We ran RPBE on rescaled rev-vdW-DF2 geometries on subsurface nitrogen occupying an interstitial position in Si-terminated NbSi₂(101̄2) (adsorbate density 4.9 N nm⁻² (5/cell), lowest-energy subsurface position of the weakest-bound atom for depths down to 2.15 Å, remaining adsorbates on the surface) (remark: the same calculation in rev-vdW-DF2 missed its lab check on pure metals) and found that its ΔE vs. N(ads) is 0.60 eV.